With PBEsol, we obtain for Al2 Ge1 Ni2 Ru1 in I4/mmm, tetragonal (remark: doubtful: the cell and its end members may not have kept one structure) an energy of mixing from RuNi2Al3 and RuNi2Ge3 in the P4/mmm structure of -13.25 meV/atom.

With SevenNet-0 (machine-learned potential), we obtain for Al3 Ge3 Ni4 Ru2 in I4/mmm, tetragonal (remark: doubtful: the cell and its end members may not have kept one structure) an energy of mixing from RuNi2Al3 and RuNi2Ge3 in the P4/mmm structure of -8.258 meV/atom.